First-principles data

* hexagonal As₃Mo₃Rb₂ (P6̄m2), neutral missing Rb atom (site 1 of 2), 32-atom cell, from the pure elements: PBEsol (remark: doubtful) formation enthalpy 1.74 eV